Relaxed structures from a DFT study of Ge on Al's site at the Sb core of the 90° Shockley partial in AlSb (F-43m)

They can include metastable forms and reference structures, such as a clean host or a free molecule. Learned potentials proposed many of the starting structures, and made any amorphous part.

The defect in the dipole's cell (Al287GeSb288, net moment 1 μB), relaxed in r2SCAN:
576
Lattice="21.3824 -21.4636 0.0156 23.9224 21.4636 -0.0279 0 0 17.4789" pbc="T T T"
Al 24.737 -17.43 0.014
Sb 24.628 -14.755 0.01
Al 19.567 -13.876 0.008
Al 27.114 -13.812 0.007
Sb 11.95 -11.213 0.014
Sb 19.549 -11.192 0.01
Sb 27.09 -11.15 0.007
Al 22.078 -10.293 0.009
Sb 22.124 -7.613 0.013
Sb 29.627 -7.608 0.009
Al 9.378 -6.68 0.015
Al 17.092 -6.712 0.004
Al 24.649 -6.707 0.012
Al 32.139 -6.746 0.025
Sb 32.216 -4.078 0.041
Sb 39.486 -4.141 0.002
Sb 9.288 -3.996 0.018
Sb 17.226 -4.031 0.002
Sb 24.777 -4.03 0.016
Al 4.182 -3.123 0.008
Al 19.794 -3.142 0.01
Al 27.301 -3.115 0.015
Sb 20.155 -0.479 0.007
Sb 27.602 -0.445 0.01
Al 1.244 0.454 0.011
Al 22.685 0.451 0
Al 30.128 0.484 -0.004
Sb 38.515 3.014 -0.009
Sb 23.013 3.116 0.009
Sb 30.588 3.13 0.023
Sb 15.623 3.258 0.002
Al 25.547 4.036 0.016
Al 18.122 4.072 0.009
Sb 33.287 6.647 0.03
Sb 18.198 6.725 0.011
Sb 25.678 6.711 0.008
Al 35.845 7.529 -0.005
Al 20.701 7.605 0.005
Al 28.211 7.608 0.015
Sb 13.211 10.257 -0.011
Sb 20.729 10.27 0.005
Sb 28.26 10.289 0.002
Al 15.723 11.105 0.03
Al 23.231 11.181 -0.004
Al 30.795 11.176 0.012
Sb 23.195 13.855 -0.013
Sb 30.775 13.863 -0.007
Al 18.186 14.667 -0.005
Al 25.703 14.757 -0.015
Al 34.712 -3.199 0.142
Sb 3.802 -0.454 0.081
Al 8.659 0.449 0.074
Al 33.191 3.945 0.092
Sb 15.702 13.756 0.07
Sb 35.21 -0.564 0.315
Al 15.102 0.667 0.31
Al 12.723 0.665 1.432
Sb 13.326 -3.907 2.027
Al 13.264 -6.618 2.119
Sb 37.803 -0.625 2.107
Sb 31.308 -0.488 2.148
Al 42.773 0.45 2.111
Sb 11.929 3.172 2.068
Al 7.058 4.088 2.144
Al 9.47 7.644 2.128
Sb 23.932 20.997 2.143
Sb 18.457 -18.344 2.171
Al 20.971 -17.434 2.185
Sb 20.855 -14.759 2.188
Sb 28.36 -14.716 2.174
Al 15.735 -13.912 2.193
Al 23.369 -13.861 2.19
Sb 15.743 -11.205 2.187
Sb 23.338 -11.185 2.191
Sb 30.83 -11.168 2.174
Al 10.694 -10.256 2.204
Al 18.283 -10.296 2.197
Al 25.847 -10.277 2.195
Al 33.35 -10.343 2.186
Sb 33.347 -7.697 2.19
Sb 18.332 -7.605 2.206
Sb 25.883 -7.605 2.195
Sb 10.712 -7.537 2.195
Al 20.877 -6.715 2.201
Al 28.397 -6.717 2.192
Sb 5.5 -3.997 2.201
Sb 21.011 -4.035 2.211
Sb 28.498 -4.043 2.194
Al 31.007 -3.16 2.205
Al 38.29 -3.223 2.196
Al 8.026 -3.053 2.24
Al 15.969 -3.087 2.168
Al 23.555 -3.123 2.203
Sb 23.855 -0.453 2.213
Al 19.033 0.44 2.226
Al 5.104 0.466 2.245
Al 26.392 0.477 2.195
Sb 4.601 3.119 2.181
Sb 19.287 3.109 2.197
Sb 26.793 3.136 2.206
Al 37.15 3.854 2.18
Al 21.798 4.018 2.201
Al 29.362 4.028 2.227
Al 14.377 4.151 2.161
Sb 37.119 6.583 2.174
Sb 21.922 6.691 2.192
Sb 29.479 6.71 2.203
Sb 14.444 6.791 2.191
Al 16.962 7.597 2.197
Al 24.435 7.61 2.194
Al 32.042 7.564 2.23
Sb 16.977 10.249 2.209
Sb 24.483 10.288 2.185
Sb 32.084 10.271 2.196
Al 19.474 11.148 2.188
Al 27.002 11.195 2.186
Sb 19.44 13.812 2.184
Sb 26.983 13.876 2.175
Al 21.926 14.738 2.17
Al 29.507 14.783 2.18
Sb 21.812 17.41 2.153
Al 24.296 18.327 2.151
Al 35.835 -6.812 2.267
Sb 35.822 -4.159 2.345
Sb 16.527 -0.459 2.267
Sb 34.504 3.002 2.268
Sb 7.707 -0.377 2.411
Al 33.844 0.372 2.425
Sb 12.772 -0.414 3.966
Al 39.052 0.44 4.211
Sb 14.51 -7.534 4.342
Al 12.159 -3.02 4.268
Sb 41.606 -0.467 4.306
Al 1.248 0.461 4.339
Al 30.12 0.453 4.308
Sb 15.546 3.115 4.325
Sb 38.567 3.091 4.343
Al 41.095 4.02 4.332
Al 10.731 4.13 4.279
Sb 10.716 6.784 4.302
Sb 25.574 17.424 4.339
Al 20.572 18.325 4.341
Sb 22.239 -18.337 4.371
Al 24.738 -17.43 4.378
Sb 17.065 -14.764 4.37
Sb 24.62 -14.76 4.376
Al 19.592 -13.865 4.375
Al 27.118 -13.859 4.373
Sb 11.958 -11.2 4.384
Sb 19.566 -11.185 4.376
Sb 27.076 -11.194 4.376
Al 22.091 -10.29 4.378
Al 29.581 -10.317 4.364
Al 14.485 -10.247 4.363
Sb 29.582 -7.665 4.375
Sb 22.136 -7.613 4.38
Al 32.102 -6.875 4.374
Al 17.075 -6.673 4.388
Al 24.657 -6.703 4.38
Al 9.457 -6.56 4.385
Sb 32.109 -4.242 4.363
Sb 39.509 -4.114 4.38
Sb 17.173 -3.982 4.402
Sb 24.788 -4.029 4.383
Sb 9.485 -3.824 4.39
Al 4.155 -3.131 4.372
Al 19.765 -3.121 4.396
Al 27.311 -3.123 4.379
Sb 3.784 -0.46 4.367
Sb 27.601 -0.452 4.371
Al 15.273 0.434 4.43
Al 22.684 0.452 4.433
Sb 23.022 3.118 4.389
Sb 30.651 3.096 4.401
Sb 8.236 3.259 4.359
Al 18.051 4.002 4.373
Al 25.556 4.039 4.39
Sb 33.316 6.622 4.424
Sb 18.167 6.671 4.378
Sb 25.691 6.72 4.379
Al 35.865 7.547 4.364
Al 20.673 7.574 4.373
Al 28.225 7.626 4.382
Al 13.212 7.652 4.372
Sb 20.716 10.243 4.366
Sb 13.208 10.299 4.377
Sb 28.286 10.315 4.37
Al 15.728 11.121 4.389
Al 23.216 11.168 4.367
Al 30.825 11.223 4.371
Sb 15.715 13.771 4.41
Sb 23.186 13.843 4.354
Sb 30.84 13.929 4.358
Al 18.197 14.688 4.373
Al 25.69 14.75 4.354
Al 34.547 -3.304 4.537
Sb 20.128 -0.457 4.472
Al 33.287 3.907 4.468
Al 8.815 0.672 4.679
Sb 34.071 -0.676 4.989
Al 11.184 0.662 5.799
Sb 31.45 -0.643 6.337
Sb 37.99 -0.506 6.428
Sb 11.906 3.173 6.446
Sb 15.771 -11.162 6.545
Sb 30.832 -11.172 6.55
Al 13.261 -6.614 6.547
Sb 5.474 -4.025 6.549
Sb 13.317 -3.902 6.54
Al 30.997 -3.269 6.54
Al 38.252 -3.192 6.534
Al 42.846 0.468 6.481
Al 14.398 4.05 6.519
Sb 14.428 6.716 6.541
Sb 37.19 6.688 6.547
Al 9.476 7.634 6.504
Al 19.472 11.124 6.55
Al 26.995 11.186 6.549
Sb 19.455 13.784 6.537
Sb 26.971 13.865 6.538
Al 21.934 14.737 6.539
Al 29.495 14.762 6.535
Sb 21.833 17.413 6.523
Al 24.316 18.334 6.53
Sb 24.009 21.013 6.521
Sb 18.463 -18.336 6.554
Al 20.979 -17.433 6.562
Sb 20.86 -14.757 6.565
Sb 28.357 -14.711 6.575
Al 15.794 -13.853 6.556
Al 23.373 -13.863 6.566
Sb 23.337 -11.187 6.566
Al 10.696 -10.25 6.567
Al 18.31 -10.277 6.56
Al 25.846 -10.283 6.56
Al 33.342 -10.315 6.579
Sb 33.342 -7.665 6.586
Sb 18.356 -7.595 6.558
Sb 25.877 -7.614 6.567
Sb 10.711 -7.535 6.567
Al 35.856 -6.845 6.613
Al 20.898 -6.708 6.566
Al 28.392 -6.742 6.564
Sb 28.478 -4.076 6.568
Sb 21.038 -4.032 6.566
Al 7.991 -3.077 6.556
Al 15.93 -3.053 6.609
Al 23.585 -3.12 6.575
Sb 23.951 -0.456 6.593
Al 18.826 0.445 6.642
Al 4.902 0.463 6.59
Al 26.49 0.474 6.589
Sb 4.59 3.133 6.554
Sb 19.256 3.1 6.565
Sb 26.814 3.141 6.571
Al 21.778 4.01 6.563
Al 29.379 4.027 6.562
Al 37.285 3.999 6.558
Al 7.059 4.095 6.571
Sb 21.912 6.686 6.559
Sb 29.487 6.712 6.564
Al 16.939 7.576 6.558
Al 24.426 7.604 6.557
Al 32.041 7.588 6.578
Sb 16.967 10.235 6.567
Sb 24.477 10.281 6.55
Sb 32.083 10.289 6.558
Sb 35.832 -4.196 6.663
Sb 7.401 -0.45 6.654
Sb 34.744 3.069 6.654
Sb 16.215 -0.38 6.781
Al 35.535 0.481 6.883
Sb 11.149 -0.438 8.32
Al 11.808 -3.045 8.63
Al 39.185 0.433 8.588
Al 10.739 4.113 8.642
Sb 17.067 -14.753 8.748
Al 27.117 -13.809 8.748
Sb 27.094 -11.146 8.749
Al 14.499 -10.272 8.736
Al 29.606 -10.269 8.735
Sb 14.544 -7.576 8.711
Al 17.101 -6.701 8.747
Sb 39.513 -4.151 8.682
Sb 17.233 -4.022 8.745
Sb 41.694 -0.476 8.678
Sb 27.836 -0.447 8.709
Al 30.464 0.448 8.689
Al 22.703 0.453 8.75
Sb 8.294 3.132 8.727
Sb 23.015 3.12 8.747
Sb 30.702 3.118 8.72
Sb 38.584 3.073 8.742
Sb 15.618 3.259 8.741
Al 25.549 4.038 8.743
Al 41.105 4.028 8.726
Al 18.115 4.077 8.748
Sb 18.193 6.73 8.746
Sb 25.678 6.714 8.743
Sb 10.706 6.765 8.688
Al 13.212 7.615 8.725
Al 20.697 7.606 8.743
Al 28.212 7.611 8.739
Al 35.873 7.568 8.732
Sb 13.209 10.267 8.737
Sb 20.729 10.269 8.739
Sb 28.261 10.291 8.736
Al 23.23 11.183 8.735
Al 30.795 11.182 8.739
Sb 23.199 13.856 8.727
Sb 30.774 13.868 8.728
Al 18.203 14.655 8.711
Al 25.706 14.76 8.727
Sb 25.599 17.435 8.717
Al 20.574 18.306 8.704
Sb 22.241 -18.336 8.754
Al 24.738 -17.428 8.758
Sb 24.63 -14.752 8.753
Al 19.595 -13.855 8.752
Sb 11.96 -11.183 8.757
Sb 19.567 -11.172 8.752
Al 22.094 -10.279 8.752
Sb 22.142 -7.599 8.757
Sb 29.636 -7.601 8.751
Al 9.379 -6.678 8.755
Al 24.669 -6.694 8.757
Al 32.149 -6.734 8.77
Sb 32.217 -4.057 8.772
Sb 9.286 -3.994 8.758
Sb 24.816 -4.014 8.761
Al 4.187 -3.122 8.751
Al 19.802 -3.135 8.755
Al 27.353 -3.104 8.76
Sb 3.815 -0.452 8.829
Sb 20.168 -0.473 8.754
Al 1.265 0.461 8.769
Al 8.655 0.45 8.811
Al 33.311 3.947 8.785
Sb 33.325 6.653 8.753
Al 15.726 11.103 8.754
Sb 15.713 13.754 8.776
Al 34.752 -3.29 8.906
Al 15.094 0.668 9.05
Sb 35.323 -0.674 9.329
Al 12.717 0.666 10.17
Sb 37.929 -0.709 10.634
Sb 13.324 -3.904 10.768
Sb 11.927 3.172 10.807
Sb 18.47 -18.336 10.937
Al 20.984 -17.425 10.941
Sb 20.863 -14.751 10.938
Sb 28.361 -14.713 10.917
Al 15.751 -13.897 10.934
Al 23.377 -13.852 10.936
Sb 15.752 -11.193 10.93
Sb 23.348 -11.176 10.935
Sb 30.828 -11.163 10.919
Al 18.292 -10.287 10.939
Al 25.859 -10.263 10.938
Al 33.343 -10.332 10.936
Al 10.696 -10.249 10.947
Sb 33.339 -7.681 10.949
Sb 18.342 -7.597 10.947
Sb 25.906 -7.59 10.94
Sb 10.712 -7.532 10.937
Al 20.888 -6.707 10.942
Al 28.422 -6.694 10.937
Al 13.265 -6.614 10.862
Sb 5.501 -3.998 10.944
Sb 28.552 -4.016 10.947
Al 38.299 -3.348 10.885
Al 15.967 -3.085 10.908
Al 23.581 -3.114 10.941
Sb 23.939 -0.448 10.928
Al 26.515 0.462 10.884
Al 42.81 0.464 10.891
Sb 4.603 3.121 10.925
Sb 19.284 3.115 10.933
Sb 26.815 3.133 10.914
Al 37.182 3.891 10.925
Al 21.796 4.024 10.935
Al 29.381 4.02 10.901
Al 7.059 4.09 10.886
Al 14.375 4.151 10.9
Sb 37.135 6.609 10.913
Sb 21.92 6.697 10.93
Sb 29.488 6.706 10.914
Sb 14.443 6.79 10.93
Al 9.47 7.648 10.871
Al 16.961 7.598 10.934
Al 24.433 7.612 10.928
Al 32.042 7.582 10.934
Sb 16.976 10.25 10.94
Sb 24.482 10.289 10.923
Sb 32.083 10.285 10.922
Al 19.476 11.14 10.923
Al 27.001 11.194 10.921
Sb 19.446 13.802 10.91
Sb 26.983 13.875 10.916
Al 21.931 14.733 10.911
Al 29.507 14.782 10.919
Sb 21.819 17.405 10.896
Al 24.302 18.326 10.898
Sb 23.955 20.999 10.907
Al 35.858 -6.9 11.002
Sb 21.031 -4.026 10.951
Al 8.026 -3.054 10.982
Al 31.075 -3.128 10.971
Sb 16.523 -0.457 11.005
Sb 31.509 -0.462 10.983
Al 19.026 0.445 10.96
Al 5.108 0.468 10.995
Sb 34.535 3.087 11.031
Sb 35.848 -4.267 11.089
Sb 7.71 -0.378 11.153
Al 34.039 0.47 11.338
Sb 12.768 -0.413 12.705
Al 12.158 -3.019 13.009
Sb 41.512 -0.48 13.013
Al 38.902 0.364 12.975
Al 10.732 4.128 13.019
Sb 10.715 6.781 13.042
Sb 22.25 -18.335 13.122
Al 24.747 -17.422 13.124
Sb 17.04 -14.792 13.116
Sb 24.629 -14.75 13.12
Al 19.573 -13.879 13.121
Al 27.127 -13.841 13.116
Sb 11.956 -11.208 13.127
Sb 19.558 -11.197 13.118
Sb 27.094 -11.171 13.118
Al 14.481 -10.254 13.107
Al 22.087 -10.293 13.119
Al 29.599 -10.279 13.109
Sb 22.141 -7.614 13.12
Sb 29.622 -7.613 13.124
Sb 14.509 -7.538 13.083
Al 32.139 -6.773 13.138
Al 17.073 -6.675 13.128
Al 24.664 -6.697 13.121
Al 9.456 -6.561 13.127
Sb 39.515 -4.153 13.102
Sb 17.173 -3.983 13.139
Sb 24.809 -4.021 13.122
Sb 9.485 -3.826 13.131
Al 4.154 -3.135 13.117
Al 19.765 -3.119 13.127
Al 27.338 -3.109 13.125
Sb 3.787 -0.463 13.118
Sb 27.658 -0.44 13.111
Al 1.252 0.461 13.104
Al 22.7 0.451 13.131
Al 30.182 0.504 13.07
Sb 38.518 3.03 13.094
Sb 15.548 3.116 13.063
Sb 23.028 3.118 13.114
Sb 30.6 3.15 13.121
Sb 8.238 3.256 13.099
Al 18.053 4.006 13.112
Al 25.564 4.034 13.105
Al 41.061 3.988 13.089
Sb 18.166 6.676 13.118
Sb 25.693 6.715 13.106
Sb 33.288 6.681 13.145
Al 35.855 7.537 13.106
Al 13.211 7.647 13.111
Al 20.673 7.578 13.114
Al 28.228 7.619 13.102
Sb 20.713 10.248 13.11
Sb 13.207 10.292 13.115
Sb 28.286 10.308 13.101
Al 15.733 11.094 13.135
Al 23.216 11.166 13.108
Al 30.824 11.221 13.106
Sb 23.183 13.841 13.099
Sb 30.84 13.927 13.097
Al 18.203 14.654 13.104
Al 25.689 14.746 13.097
Sb 25.572 17.421 13.087
Al 20.563 18.318 13.075
Sb 32.201 -4.107 13.155
Sb 20.138 -0.456 13.191
Al 15.271 0.435 13.168
Al 33.192 3.991 13.174
Sb 15.723 13.735 13.166
Al 34.702 -3.287 13.29
Al 8.817 0.67 13.418
Sb 35.156 -0.649 13.554
Al 11.187 0.662 14.544
Sb 37.833 -0.65 15.171
Al 42.755 0.441 15.217
Sb 11.909 3.172 15.186
Al 9.475 7.631 15.242
Sb 18.448 -18.352 15.296
Al 20.967 -17.44 15.303
Sb 20.852 -14.763 15.305
Sb 28.358 -14.711 15.314
Al 15.721 -13.933 15.297
Al 23.368 -13.862 15.305
Sb 15.736 -11.222 15.284
Sb 23.34 -11.184 15.305
Sb 30.828 -11.175 15.289
Al 10.693 -10.256 15.309
Al 18.279 -10.312 15.299
Al 25.85 -10.27 15.299
Al 33.336 -10.325 15.314
Sb 33.335 -7.679 15.326
Sb 18.338 -7.622 15.295
Sb 25.892 -7.596 15.307
Sb 10.71 -7.54 15.308
Al 20.882 -6.724 15.301
Al 28.408 -6.7 15.308
Al 13.26 -6.617 15.286
Sb 5.475 -4.03 15.291
Sb 21.023 -4.045 15.297
Sb 28.521 -4.024 15.318
Sb 13.317 -3.904 15.278
Al 38.26 -3.288 15.278
Al 31.046 -3.156 15.334
Al 7.992 -3.081 15.297
Al 15.93 -3.054 15.346
Al 23.569 -3.128 15.301
Sb 23.913 -0.462 15.306
Sb 31.296 -0.464 15.284
Al 4.91 0.462 15.333
Al 26.437 0.48 15.291
Sb 4.597 3.132 15.295
Sb 19.263 3.1 15.3
Sb 26.788 3.143 15.304
Al 37.127 3.803 15.298
Al 14.403 4.047 15.258
Al 21.787 4.007 15.297
Al 29.341 4.049 15.312
Al 7.064 4.094 15.311
Sb 37.1 6.548 15.286
Sb 14.432 6.711 15.278
Sb 21.916 6.684 15.297
Sb 29.471 6.727 15.302
Al 16.942 7.573 15.304
Al 24.433 7.597 15.293
Al 32.023 7.6 15.326
Sb 16.969 10.231 15.322
Sb 24.478 10.275 15.289
Sb 32.076 10.297 15.301
Al 19.47 11.129 15.297
Al 26.999 11.177 15.287
Sb 19.444 13.791 15.294
Sb 26.972 13.856 15.278
Al 21.925 14.737 15.282
Al 29.495 14.755 15.277
Sb 21.814 17.413 15.267
Al 24.299 18.334 15.27
Sb 23.948 21.009 15.255
Al 35.853 -6.893 15.37
Sb 7.407 -0.453 15.397
Al 18.833 0.444 15.367
Sb 34.433 2.996 15.368
Sb 35.833 -4.265 15.452
Sb 16.219 -0.381 15.515
Ge 33.849 0.328 15.62
Sb 11.153 -0.44 17.064
Sb 14.538 -7.592 17.447
Al 11.81 -3.048 17.369
Sb 41.557 -0.489 17.396
Al 38.974 0.348 17.442
Al 41.045 3.99 17.45
Al 10.742 4.111 17.381
Sb 10.707 6.762 17.425
Al 20.547 18.308 17.448
Sb 22.241 -18.341 17.485
Sb 17.034 -14.788 17.483
Al 14.486 -10.292 17.472
Al 29.601 -10.273 17.473
Sb 8.298 3.13 17.466
Al 13.215 7.608 17.461
Sb 25.593 17.433 17.452
